Computed values

With r²SCAN, we obtain for Nb6BiSb(111) surface (F4132, no. 210) a workfunction of 3.8 eV.

Calculations on the (211) surface of TaFe2 (Fd-3m) with r²SCAN yield a workfunction of 4.3 eV.

Calculations on Re3Al(111) surface (Pm-3n, no. 223) with GGA-PBEsol yield a workfunction of 4.8 eV.

With r²SCAN, we obtain for Co2TiIn(10-11) surface (P63/mmc, no. 194) a workfunction of 4.2 eV.

With r²SCAN, we obtain for Ru2B3(11-22) surface (P63/mmc, no. 194) a workfunction of 4.7 eV.

With r²SCAN, we obtain for Mn3FeTiN4(010) surface (Cmm2, no. 35) a workfunction of 3.8 eV.

Calculations on Fe2CoPt(103) surface (P4/mmm, no. 123) with r²SCAN yield a workfunction of 4.6 eV.

With r²SCAN, we obtain for LuReN3(012) surface (Pnma, no. 62) a workfunction of 4.4 eV.

Calculations on the (0001) surface of Zr3Cd2B4 (R3m) with r²SCAN yield a workfunction of 4.4 eV.

Calculations on Mn2RhPt(011) surface (Pmmm, no. 47) with r²SCAN yield a workfunction of 4.2 eV.

Calculations on VFeP(101) surface (Pnma, no. 62) with r²SCAN yield a workfunction of 4.4 eV.

With r²SCAN, we obtain for Nb3Te(221) surface (Pm-3n, no. 223) a workfunction of 3.7 eV.